DFT results

When a surface Hf atom (bonded to 6 O, and to Cl of the adsorbate; 3.1 Å below the adsorbate-free surface's top heavy atom) beside intact adsorbed Si2Cl6 on amorphous HfO₂ with a surface OH density of 6.7 nm⁻² (0.84 nm⁻² coverage) is calculated with r2SCAN on r2SCAN+rVV10 geometries (remark: one small patch, and a learned potential made the glass; at best metastable, as a reacted form is lower), the initial-state Bader charge of Hf (no core hole) is 2.65 e and the Bader charge of Hf with the core hole (hole charge included) is 2.78 e.